Computed values

- Ba$_{3}$Ti$_{2}$PbO$_{9}$ (space group Cmmm, no. 65): RPBE formation energy from the elements -2.53 eV per atom